amorphous oxide of In and Zn in the atomic ratio 1:5, Zn atom (bonded to 4 O; 3.73 Å from the defect) at interstitial H (charge -1; as H on metal; nearest metals Zn at 1.6 Å, Zn at 1.8 Å, Zn at 2.2 Å, Zn at 3.3 Å and Zn at 3.3 Å) / DFT (r2SCAN) (remark: such values missed their lab check; a learned potential made the glass; usually not the lowest form at this charge; includes a lasting rearrangement of the glass; the sign means little, as η is near 1) / C_Q (e²qQ/h) of ⁶⁷Zn -18.0 MHz / quadrupole asymmetry parameter η 0.97
niobium subnitride (Nb2N) (space group #162), Ge_Nb, rich limits set by the pure elements or spontaneous vacancies, ignoring other compounds / DFT (r2SCAN) (remark: not checked against measurements) / Ge impurity formation energy in the Nb-rich limit, referenced to bulk Ge 3.12 eV / Ge impurity formation energy in the N-rich limit, referenced to bulk Ge 1.54 eV